Simulation summary

Q: What does SevenNet-0 (machine-learned potential) give for MgZn4STe4 [I-4m2] (+4.5% uniaxial strain along [110])?
A: The cell volume per atom is 28.7 A^3/atom.